Computed values

| compound | symmetry | method | mean plasma frequency [eV] |
|---|---|---|---|
| V4Mo3Al | Im-3m | r2SCAN, from the Fermi surface | 4.51 |
| Ge3 Ni2 Y3 | No. 63 | r2SCAN, from the Fermi surface | 2.68 |
| Heusler Rh2CuSn | Fm-3m | r2SCAN+rVV10, from the Fermi surface | 5.18 |
| Cr3 Ir7 | No. 12 | r2SCAN, from the Fermi surface | 3.84 |
| Al2 Si4 W3 | No. 5 | r2SCAN, from the Fermi surface | 2.80 |
| Ca1 Cu5 | No. 191 | r2SCAN, from the Fermi surface | 6.49 |
| Co2 Cu1 Ni4 | No. 166 | r2SCAN, from the Fermi surface | 6.91 |
| Ir1 Ni3 Y4 | No. 25 | r2SCAN, from the Fermi surface | 3.61 |
| Rh5Ge3 | Pbam | r2SCAN, from the Fermi surface | 2.52 |
| Co3 Fe2 Si1 | No. 65 | r2SCAN, from the Fermi surface | 5.22 |
| Al5 Cu6 | No. 65 | r2SCAN, from the Fermi surface | 6.25 |
| γ′-Cu₃Al | - | r2SCAN, from the Fermi surface | 8.05 |
| MnCo6Al5 | Cmmm | r2SCAN, from the Fermi surface | 2.92 |
| Co7 Mn1 | No. 229 | r2SCAN, from the Fermi surface | 7.48 |
| Co3 Mn4 | No. 148 | r2SCAN, from the Fermi surface | 2.79 |
| Al4 Co1 Fe3 | No. 123 | r2SCAN, from the Fermi surface | 2.74 |
| Mn3Co4Ge | R-3m | r2SCAN, from the Fermi surface | 2.73 |
| Fe2MoAl | Fm-3m | r2SCAN, from the Fermi surface | 4.21 |
| Al1 Ge3 La1 Rh6 | No. 187 | r2SCAN, from the Fermi surface | 3.05 |
| Cu1 Li2 Rh1 | No. 47 | r2SCAN+rVV10, from the Fermi surface | 5.58 |
| Al8 Co1 Hf2 | No. 123 | r2SCAN, from the Fermi surface | 4.46 |
| WIr2 | Cmcm | r2SCAN, from the Fermi surface | 4.36 |
| Cu2 Sr1 Zn3 | No. 191 | r2SCAN, from the Fermi surface | 6.70 |
| Al6 Ru1 | No. 63 | r2SCAN, from the Fermi surface | 3.30 |